Calculated properties

electron-attachment-induced fragmentation of vapor-phase NSi2H6 into SiH3NSiH2⁻ and neutral H, parent molecule: disilylaminyl radical by r²SCAN-D4//ωB97X-D3(BJ) (remark: not checked against measurements) → thermochemical reaction threshold ΔE(0 K) 0.65 eV
Mo(NH2) + O⁻ channel of DEA to gaseous MoO(NH2) by B2GP-PLYP-D3(BJ)//ωB97X-D3(BJ) (remark: not checked against measurements; a structure keeps a stray imaginary mode) → thermochemical reaction threshold ΔE(0 K) 5.38 eV
gas-phase dissociative electron attachment e⁻ + WOF4(NHMe2) → WOF3(NHMe2)⁻ + F by B2GP-PLYP-D3(BJ)//ωB97X-D3(BJ) (remark: not checked against measurements; a ground state's spin is unsure) → thermochemical reaction threshold ΔE(0 K) 4.36 eV
gas-phase dissociative electron attachment e⁻ + Ga(NHMe)3 → Ga(NHMe)2 + NHMe⁻ by r²SCAN-D4//ωB97X-D3(BJ) (remark: not checked against measurements) → thermochemical reaction threshold ΔE(0 K) 2.93 eV
the gas-phase dissociative ionization e⁻ + In(EtCp)Me → In(EtCp) + CH3⁺ + 2 e⁻ by B2GP-PLYP-D3(BJ)//ωB97X-D3(BJ) (remark: not checked against measurements) → thermochemical reaction threshold ΔE(0 K) 9.91 eV
gas-phase dissociative electron attachment e⁻ + SnCl2(NMe2)2 → SnCl(NMe2)2⁻ + Cl by PBE0-D3(BJ)//ωB97X-D3(BJ) (remark: not checked against measurements) → thermochemical reaction threshold ΔE(0 K) 0.99 eV
process CO(g) + e⁻ → C⁺(g) + O(g) + 2e⁻ by ωB97M-V//ωB97X-D3(BJ) (remark: not checked against measurements) → thermochemical reaction threshold ΔE(0 K) 22.43 eV
gas-phase dissociative ionization e⁻ + BCl2(SMe) → BCl2⁺ + SMe + 2 e⁻ by PBE0-D3(BJ)//ωB97X-D3(BJ) (remark: not checked against measurements) → thermochemical reaction threshold ΔE(0 K) 11.79 eV
gas-phase DEA reaction e⁻ + AuF → Au + F⁻ by CCSD(T)//ωB97X-D3(BJ) (remark: not checked against measurements) → thermochemical reaction threshold ΔE(0 K) -0.35 eV
the gas-phase dissociative ionization e⁻ + Sn(SiH3)4 → Sn(SiH3)3 + SiH3⁺ + 2 e⁻ by CCSD(T)//ωB97X-D3(BJ) (remark: not checked against measurements) → thermochemical reaction threshold ΔE(0 K) 10.84 eV
electron-attachment-induced fragmentation of vapor-phase SOF4 into SF4⁻ and neutral O by r²SCAN-D4//ωB97X-D3(BJ) (remark: not checked against measurements) → thermochemical reaction threshold ΔE(0 K) 1.97 eV
electron-impact ion-pair formation from gas-phase Rh(NH3) giving NH3⁺ + Rh⁻ by PBE0-D3(BJ)//ωB97X-D3(BJ) (remark: not checked against measurements; an atom's spin-orbit lowering may be too small) → thermochemical reaction threshold ΔE(0 K) 9.87 eV
gas-phase ion-pair formation e⁻ + Ru(chd)(CO)2 → Ru(chd)(CO)⁻ + CO⁺ + e⁻, chd: 1,3-cyclohexadiene by r²SCAN-D4//ωB97X-D3(BJ) (remark: not checked against measurements) → thermochemical reaction threshold ΔE(0 K) 15.12 eV
the gas-phase dissociative ionization e⁻ + Ge(iPr)Cl3 → GeCl3⁺ + iPr + 2 e⁻ by B2GP-PLYP-D3(BJ)//ωB97X-D3(BJ) (remark: not checked against measurements) → thermochemical reaction threshold ΔE(0 K) 11.65 eV
WS2 + S⁻ channel of DEA to gaseous WS3 by ωB97M-V//ωB97X-D3(BJ) (remark: not checked against measurements; a ground state's spin is unsure) → thermochemical reaction threshold ΔE(0 K) 2.48 eV
SiHCl2 + Cl⁻ channel of DEA to gaseous SiHCl3 by ωB97M-V//ωB97X-D3(BJ) (remark: not checked against measurements) → thermochemical reaction threshold ΔE(0 K) 1.20 eV
gas-phase dissociative ionization e⁻ + Si(iBu)F3 → Si(iBu)F2⁺ + F + 2 e⁻ by B2GP-PLYP-D3(BJ)//ωB97X-D3(BJ) (remark: not checked against measurements) → thermochemical reaction threshold ΔE(0 K) 14.05 eV
the gas-phase dissociative electron attachment e⁻ + CoCl2(NH2) → CoCl2 + NH2⁻ by PBE0-D3(BJ)//ωB97X-D3(BJ) (remark: not checked against measurements) → thermochemical reaction threshold ΔE(0 K) 0.95 eV
the gas-phase dissociative electron attachment e⁻ + Cu(allyl)2 → Cu(allyl)⁻ (rearranged) + allyl by B2GP-PLYP-D3(BJ)//ωB97X-D3(BJ) (remark: not checked against measurements) → thermochemical reaction threshold ΔE(0 K) 0.85 eV
the gas-phase dissociative electron attachment e⁻ + ZnH(SH) → ZnH + SH⁻ by ωB97M-V//ωB97X-D3(BJ) (remark: not checked against measurements) → thermochemical reaction threshold ΔE(0 K) 1.41 eV
gas-phase dissociative electron attachment e⁻ + SiPhCl3 → SiCl3 + Ph⁻ by B2GP-PLYP-D3(BJ)//ωB97X-D3(BJ) (remark: not checked against measurements) → thermochemical reaction threshold ΔE(0 K) 3.37 eV
gas-phase dissociative ionization e⁻ + HfCl(NMe2)3 → Hf(NMe2)3 + Cl⁺ + 2 e⁻ by ωB97M-V//ωB97X-D3(BJ) (remark: not checked against measurements) → thermochemical reaction threshold ΔE(0 K) 18.72 eV
gas-phase ion-pair formation e⁻ + EtCOOH → CH2C(O)OH⁻ + CH3⁺ + e⁻, parent molecule: propionic acid by B2GP-PLYP-D3(BJ)//ωB97X-D3(BJ) (remark: not checked against measurements) → thermochemical reaction threshold ΔE(0 K) 11.65 eV
electron-induced dipolar dissociation of gaseous GaH(NH2)2 into GaH(NH2)⁺ and NH2⁻ by ωB97M-V//ωB97X-D3(BJ) (remark: not checked against measurements) → thermochemical reaction threshold ΔE(0 K) 9.95 eV